Computed values

Task: estimate the DFT-PBE result for the (110) surface of half-Heusler LiInSn (space group F-43m) (11.8 Å film) (remark: doubtful).
Answer: work function 3.41 eV

Q: What does DFT-PBE give for the CoNiGeSi(001) surface (space group P2₁/m) (17.6 Å thick)?
A: The work function is 4.46 eV.

Q: What does PW91 give for the delta′-Ti₂N(110) surface (space group I4₁/amd) (10.2 Å thick)?
A: The work function is 2.63 eV.

Q: What does WC give for Ta substituting for Zr (next to 4 S and 4 Se) in a sheet of ZrSeS2 (1 in 8) (remark: doubtful)?
A: The work function is 4.97 eV.